Simulation summary

r2SCAN+rVV10 predicts that trigonal Rb2Ac2SeS3 (space group P3m1) has an E_f of -2.15 eV/atom.
r2SCAN+U predicts that monoclinic nickel tantalum oxide NiTaO4 (space group P2/c) has an E_f of -2.20 eV/atom.
DFT-r2SCAN gives monoclinic SrCu(SeO3)2 (space group C2/c) an E_f of -1.44 eV/atom.
r2SCAN+rVV10 predicts that tetragonal silver indium chromium telluride AgInCr2Te4 (space group I-42m) has an E_f of -0.22 eV/atom.
DFT-r2SCAN predicts that NaV2F6 (space group Pmn21) has an E_f of -3.17 eV/atom.
r2SCAN+U gives tetragonal strontium vanadium oxide SrVO3 (space group I4/mcm) an E_f of -2.95 eV/atom.
DFT-r2SCAN gives tetragonal strontium actinium phosphide SrAc2P2 (space group P4/nmm) an E_f of -1.40 eV/atom.
r2SCANh predicts that monoclinic rubidium potassium niobium oxide RbKNb2O6 (space group Pm) has an E_f of -2.74 eV/atom.